Within hybrid DFT (HSE06), K2Dy4Cu4Se9 (space group C2/m) (remark: 4f levels left out) is found to have a calculated band gap of 1.6 eV.